Computed values

According to r²SCAN+rVV10, BiAlCl6 [P-1] has a highest ²⁰⁹Bi NQR frequency of 82.9 MHz.

According to r²SCAN+rVV10, NaBSe3 [Cc] has a crystallographic density Dx of 3.82 g cm⁻³, an E_hull (compound itself excluded from the hull) of 33 meV/atom and a cohesive energy of 3.62 eV/atom.